rev-vdW-DF2 run on c-[C(C)CCCCHCH]* → CC(C)CHCHCC* on Ru(10-15) finished: TS bond distance of the cleaving C–C bond = 1.97 Å, modulus of the imaginary harmonic frequency of the transition structure on a rigid slab = 206 cm^-1, net adsorbate charge at the transition state from Bader analysis = -1.52 e, ZPE(TS) − ZPE(reactant state) = -0.07 eV